DFT results

Formula  Symmetry  Functional  Bulk elastic modulus [GPa]
TiNbMo6  P4/mmm  PBEsol  247